First-principles data

Task: estimate the RPBE result for the (001) surface of Mn7GeN2 (P4/mmm) (remark: on the Mn2N side of (001), next to Mn).
Answer: RPBE energy barrier for dissociative chemisorption of H2(g) 0.493 eV, RPBE energy of the H2 dissociation transition state relative to the gas-phase molecule and clean surface 0.49 eV and RPBE dissociative adsorption energy of H2 (adjacent fragments) -0.11 eV

Task: estimate the RPBE result for a (100)-oriented surface of cubic TiC (remark: on (100), next to C and Ti).
Answer: RPBE energy barrier for dissociative chemisorption of H2(g) 0.91 eV, RPBE energy of the H2 dissociation transition state relative to the gas-phase molecule and clean surface 0.91 eV and RPBE dissociative adsorption energy of H2 (adjacent fragments) 0.89 eV

Q: What does RPBE give for a (001)-oriented surface of ZrFe2Si2 (I4/mmm) (remark: on the Zr side of (001), next to Si and Zr)?
A: The RPBE energy barrier for dissociative chemisorption of H2(g) is 0.55 eV, the RPBE activation energy for H2* dissociation is 0.66 eV, the RPBE energy of the H2 dissociation transition state relative to the gas-phase molecule and clean surface is 0.55 eV and the RPBE dissociative adsorption energy of H2 (adjacent fragments) is 0.00 eV.

Task: estimate the RPBE result for a (001)-oriented surface of Ta2NbAu2 (I4/mmm) (remark: on (001), nearest to Au).
Answer: RPBE energy barrier for dissociative chemisorption of H2(g) 0.56 eV and RPBE energy of the H2 dissociation transition state relative to the gas-phase molecule and clean surface 0.56 eV